DFT results

- silver zinc fluoride Ag₆ZnF₁₂ (#148): r²SCAN magnetic moment 0.2 μB/atom
- lead cerium sulfide PbCe₄S₈ (#12): r²SCAN+rVV10 magnetic moment 0.0 μB/atom
- NiTeO₄ (#14): r²SCAN+U magnetic moment 0.0 μB/atom
- Ti₂Fe₃Al intermetallic (#194): r²SCAN magnetic moment 0.6 μB/atom
- C₁₃H₁₂Cl₂FeN₃O₃ (#2): r²SCAN+rVV10 magnetic moment 0.0 μB/atom
- Ni₆CuAl intermetallic (#123): r²SCAN magnetic moment 0.4 μB/atom
- yttrium cobalt carbide Y₂CoC₄ (#72): r²SCAN magnetic moment 0.1 μB/atom
- CrMn₅Ru₂ intermetallic (#5): r²SCAN magnetic moment 0.0 μB/atom
- Ra2NiTaO6 (Fm-3m): r²SCAN+U magnetic moment 0.1 μB/atom
- HfNiIrAl intermetallic (#216): r²SCAN magnetic moment 0.0 μB/atom
- LiFeMoO₄Cl (#11): r²SCAN+U magnetic moment 0.0 μB/atom
- NbMnCo₂ intermetallic (#123): r²SCAN magnetic moment 1.5 μB/atom
- nickel palladium gold selenide Ni₃Pd₂AuSe₈ (#160): r²SCAN magnetic moment 0.1 μB/atom
- Fe6BP2 (P-62m): r²SCAN magnetic moment 1.4 μB/atom
- CeZnGeO (#129): r²SCAN magnetic moment 0.0 μB/atom
- RbK₂GdTa₂O₈ (#164): r²SCAN magnetic moment 0.5 μB/atom